Crystal  Case  Theory  Remark  Change in electron Schottky barrier height on polarization reversal (P away from minus toward the electrode) [eV]
shorted TiN/PbTiO3/TiN ferroelectric capacitor (tetragonal P4mm film, all layers (001)-oriented)  16 cation planes thick, ending in TiO2 below and PbO above, rock-salt TiN strained to fit the film, abrupt single-domain model, at the bottom electrode  TASK on r2SCAN+rVV10 geometries  the same calculation in r2SCAN+rVV10 missed its lab check; the electrode is strained by up to 8.1%; sensitive to the k-mesh; carriers spilled into the film in r2SCAN+rVV10, so barriers and fields reflect a pinned band edge, not the interface; includes any change in the interface's bonding  0.23
shorted MIM capacitor with a wurtzite GaN(0001) dielectric and Ag(111) electrodes  8 cation planes thick, fcc Ag strained to fit the film, abrupt single-domain model  LDA on r2SCAN+rVV10 geometries  the same calculation in r2SCAN+rVV10 missed its lab check; includes any change in the interface's bonding  0.80
(001)-oriented polar orthorhombic Hf0.5Zr0.5O2 (space group Pca2_1) between short-circuited (110)-oriented tungsten electrodes  8 cation planes thick, ordered alloy, bcc W strained to fit the film, abrupt single-domain model, polarization counted from cubic fluorite, with 1/6 O added for each outermost cation at its top interface, at the bottom electrode  RPBE on r2SCAN+rVV10 geometries  the same calculation in r2SCAN+rVV10 missed its lab check; includes any change in the interface's bonding  -0.26
(001)-oriented polar orthorhombic ZrO2 (space group Pca2_1) between short-circuited (111)-oriented platinum electrodes  8 cation planes thick, fcc Pt strained to fit the film, abrupt single-domain model, polarization counted from cubic fluorite  PBEsol with a finer k-mesh on r2SCAN+rVV10 geometries  the same calculation in r2SCAN+rVV10 missed its lab check; the electrode is strained by up to 5.3%; an electrode reconstructed; includes any change in the interface's bonding  -0.08